PBEsol gives tetragonal SSe3Te4Zn8 in I-4m2 a theoretical density of 5.477 g/cm³, a mean NN distance of 2.470 Å, a unit cell dimension a of 8.247 Å, a c-axis lattice parameter of 11.61 Å, an average nearest-neighbor distance around Se (CN = 4) of 2.473 Å and an average nearest-neighbor distance around S (CN = 4) of 2.387 Å.
PET-OMat-S (machine-learned potential) gives neutral Sn on the Si site (next to 4 Si) in cubic Si7Sn in P-43m (32-atom simulation cell, Sn-rich chemical potentials) a ΔEf of 0.48 eV.
r²SCAN predicts that Lu2TaNbO8 in P2 has a unit cell dimension a of 5.055 Å, a unit-cell parameter b of 5.385 Å and a c-axis lattice parameter of 5.239 Å.
PBE+D3(BJ) gives neutral Ga on the Te site in hexagonal Ga2SeTe in P63mc (32 atoms per supercell, pure elements as reference) (remark: doubtful) a ΔEf of 2.04 eV.
PBE0@PBE predicts that the (010) surface of GaAl3As3Sb in Cm (10.2 Å film) has a theoretical lowest direct bandgap of 2.199 eV.
PBE predicts that the monoclinic Cd5HgS6(010) surface in Cm (12.6 Å thick film) has a surface energy of 0.34 J/m2.
PBE predicts that HfZrAl in Ima2 has a bulk elastic modulus of 104 GPa.
HSE06@PBE gives the tetragonal Cd2S2SeZn(100) surface in I-4m2 (8.1 Å thick film) an ionisation energy of 6.32 eV.
LDA gives the trigonal C2Mo3N2Ti(11-20) surface in P-3m1 (5.7 Å thick film) a mean NN distance of 2.016 Å, a separation of the film's two opposite outermost atomic planes of 4.056 Å and a minimum interatomic distance of 1.971 Å.
PBE predicts that the orthorhombic Co3Fe(110) surface in Pmmm (4.0 Å thick film) has a work function of 3.48 eV.
PBE predicts that the monoclinic C5W6(110) surface in C2/m (13.1 Å thick film) has a work function of 4.33 eV.
PBEsol predicts that the orthorhombic CoMn2O3(001) surface in Immm (4.5 Å thick film) has a work function of 3.91 eV.
HSE06@PBE gives the monoclinic Al2GaIn2P5(010) surface in Cm (8.0 Å thick film) an ionisation energy of 5.93 eV.
GFN1-xTB (tight binding) predicts that GeSi5 in Pmma has a theoretical largest gap near EF of 0.297 eV and a theoretical energy separation between the highest filled and lowest empty states of 0.297 eV.
rSCAN predicts that a neutral N vacancy (site 1 of 2) in trigonal HfNW in P31m (27-atom supercell) has a density of states within about 0.4 eV of the Fermi energy of 0.388 states/eV per atom.
PBEsol gives a sheet of Hf2ZrSn3Se12 a work function of 5.91 eV.
PBE gives Zn incorporated on the B sublattice in calcite-type aluminium orthoborate (1 of 8 replaced) a substitutional energy of 6.29 eV.
MACE-MPA-0 (machine-learned potential) predicts that monoclinic Mg5O7Zn2 in C2/m has a bulk elastic modulus of 154 GPa.
r2SCAN+D3(BJ) gives a free-standing 2D crystal of monoclinic O6Sn5Zn in Pm (1L) (remark: doubtful) an ionisation energy of 5.40 eV.
PBE predicts that the rock-salt silver(I) chloride(110) surface (9.6 Å thick film) (remark: doubtful: it includes the strain energy of another functional's geometry) has a surface energy of 0.23 J/m2.
PBEsol predicts that a free-standing 2D crystal of Se2Te2TiW has a theoretical Eg of 0.00 eV.
PBE gives the (010) surface of Hf3ZrCN in Amm2 (3.8 Å film) a density of states within about 0.2 eV of the Fermi energy of 0.944 states/eV per atom.
PET-OMat-S (machine-learned potential) gives Al incorporated on the Zn sublattice (next to 1 S and 3 Se) in trigonal SSeZn2 in P3m1 (1 of 18 replaced) a substitutional energy of 0.12 eV.
PBE predicts that hexagonal Co3GeSi2Ti3 in P-6 has a net magnetic moment μ of 0.05 μB per atom.